First-principles data

compound; space group; theory; remark; result; experiment
LaCu2Ga3; #191; DFT-r2SCAN; -; "mass density 7.61 g/cm3; decomposition energy (negative if stable) 46 meV/atom; cohesive energy E_c 3.84 eV/atom; Fermi-level density of states 0.29 per eV per atom"; -
rock salt cadmium(II) sulfide; -; DFT-r2SCAN; -; "shear modulus 39 GPa; E-modulus 100 GPa"; CdS (hexagonal, P63mc): shear modulus 15 GPa (293 K, polycrystal average from single-crystal data), Young's modulus 42 GPa (293 K, polycrystal average from single-crystal data)
Cd3ZnTe4; #160; DFT-HSE06; -; "calculated minimum direct energy gap 1.57 eV; calculated E_gap with SO coupling 1.26 eV"; -
cubic pyrochlore scandium digermanate; -; r2SCAN+rVV10; -; formation energy from the elements -2.85 eV/atom; -
LiCu2; #227; DFT-r2SCAN; -; formation energy from the elements -0.04 eV/atom; -
langasite-type barium niobium gallium silicate; -; HSE06 with spin-orbit coupling where it matters, at 300 K; -; electron density-of-states effective mass (HSE06) 1.87 mₑ; -
LiRhGe4; #140; r2SCAN+rVV10; -; incompressibility 95 GPa; -
Hf3OsCu2(20-21) slab; #164; DFT-r2SCAN; -; specific surface energy 2.14 J m⁻²; -
BaS4O13; #15; DFT-r2SCAN; -; "depth of the hole polaron level 2.67 eV; self-trapped hole (STH) binding energy 1.207 eV"; -
ruarsite (RuAsS); -; DFT-HSE06; -; calculated bandgap 1.56 eV; optical gap 1.2 eV (arsenopyrite type, 298 K, approximate, diffuse reflectance)
ZrCuCd; #63; DFT-r2SCAN; -; average volume per atom 18.4 Å³/atom; -
AgZn2Al; #25; DFT-r2SCAN; -; net spin moment 0.00 μB per atom; -
CdGaF5(110) slab; #15; DFT-r2SCAN; perhaps lowered by a distortion; specific surface energy 0.54 J m⁻²; -
Zr2AlC MAX phase(10-10) slab; -; RPBE; -; ΔE_ads(CO) at the RPBE level -1.40 eV; -
Ca7Ga3N2; #65; DFT-PBEsol; -; net spin moment 0.00 μB per atom; -
Li3Ca2SbO6; #12; r2SCAN+U, scaled to measurement; -; Mn²⁺ emission energy (r2SCAN+U) 1.67 eV; -
Ag8In3(113) slab; #12; RPBE; relaxed again to a volume 8% larger than its try's; RPBE adsorption energy of H 0.29 eV; -
Th2Ge(001) slab; #140; r2SCAN+rVV10; -; specific surface energy 1.55 J m⁻²; -
PbFCl-type barium bromide fluoride; -; TDDFT on the F centre (PBE0, in an embedded cluster); -; "mean F-center absorption energy (TDDFT) 2.54 eV; position of the lowest-energy component of the F-center band from time-dependent DFT 2.44 eV; F-center band splitting (TDDFT) 0.31 eV"; -
SrNb2O4; #57; DFT-HSE06; -; net spin moment 0.00 μB per atom; -
BaSrV4N8; #162; DD-RSH-CAM with spin-orbit coupling; -; calculated bandgap 2.65 eV; -
SmRhIn; #189; DFT-r2SCAN; -; "mass density 9.33 g/cm3; decomposition energy (negative if stable) 5 meV/atom; Fermi-level density of states 0.66 per eV per atom"; -
Sr3In2P4; #58; DFT-r2SCAN; -; formation energy from the elements -1.02 eV/atom; -
LuBi3O6; #148; a fit to the RPA's screening (on r2SCAN's bands); -; range-separation parameter 1.29 Å⁻¹; -